- cubic zinc-blende GaN with 4.17% of the cations substituted by Mg and 4.17% by Sn, fully relaxed, single Ga44Mg2Sn2N48 SQS: DFT-PBEsol (remark: not checked against measurements) a 4.525 Å
- Li-In co-doped h-BN-like ZnO (25% Li, 25% In of cation sites), constrained to be planar, fully relaxed, single Zn24Li12In12O48 SQS: DFT-r2SCAN (remark: not checked against measurements) a 3.503 Å, c 4.474 Å
- ZrO2:Tb (Pca2₁, 12.5% cation-site substitution, 3.12% of O sites vacant for charge balance), fully relaxed, single Zr28Tb4O62 SQS: DFT-PBEsol (remark: not checked against measurements; a more distorted form of the stress-free polar phase is lower) a 5.275 Å, lattice parameter b 5.096 Å, c 5.147 Å
- Mg-Hf co-doped h-BN-like GaN (16.7% Mg, 16.7% Hf of cation sites), constrained to be planar, epitaxial constraint: wurtzite-phase (0001), biaxial strain +2%, single quasirandom configuration, Ga32Mg8Hf8N48: DFT-r2SCAN (remark: not checked against measurements) a 3.350 Å, c 4.757 Å
- zinc blende Al0.67Sc0.33N with Ca on 8.33% of the cation sites and Ti on 8.33% of the cation sites, stress-free, one quasi-random Al24Sc16Ti4Ca4N48 cell: DFT-PBEsol (remark: not checked against measurements) a 4.616 Å
- zinc blende BeO, stress-free: DFT (LDA) a 3.760 Å
- K/Nb co-doped perovskite CaTiO3 (4 K_Ca + 4 Nb_Ti per 8 f.u.), single SQS, zero stress, space group P1, pseudocubic axes with a ≤ b ≤ c: DFT-PBEsol (remark: not checked against measurements) lattice constant a 3.885 Å, b 3.895 Å, lattice constant c 3.968 Å, V per formula unit 60.04 Å³
- GaN with 8.33% cation-site In doping in the layered-hexagonal (h-BN-type) phase, layers held planar, epitaxial constraint: wurtzite-phase (0001), biaxial strain +2%, single quasirandom configuration, Ga44In4N48: DFT (LDA) (remark: not checked against measurements) a 3.245 Å, c 4.872 Å
- polar orthorhombic (Pca21) ZrO2 with Sc on 6.25% of the cation sites and Cl on 3.12% of the anion sites, fully relaxed, single Zr30Sc2O62Cl2 SQS: DFT (LDA) (remark: not checked against measurements) a 5.237 Å, lattice parameter b 5.040 Å, c 5.050 Å
- Zn-Ge co-doped h-BN-like GaN (16.7% Zn, 16.7% Ge of cation sites), constrained to be planar, fully relaxed, single Ga32Zn8Ge8N48 SQS: r²SCAN+rVV10 (remark: not checked against measurements) a 3.306 Å, c 4.700 Å
- defective SrZrO3 (perovskite, 8 f.u. cell, 1 Sr vacancy + 1 O vacancy), most stable of the arrangements considered, mechanically free, symmetry Pm, pseudocubic a, b, c from shortest to longest: r²SCAN+rVV10 (remark: not checked against measurements) lattice constant a 4.089 Å, b 4.101 Å, lattice constant c 4.118 Å, V per formula unit 69.06 Å³, mean interoctahedral B–X–B bond angle 157.9 degrees, maximum absolute deviation of the lattice angles α, β, γ from 90° 0.6 degrees
- layered hexagonal (held flat) AlN with Mg on 16.7% of the cation sites and Zr on 16.7% of the cation sites, clamped to the wurtzite phase's (0001) plane at 0% biaxial strain, one quasi-random Al32Mg8Zr8N48 cell: DFT (LDA) (remark: not checked against measurements) a 3.226 Å, c 4.474 Å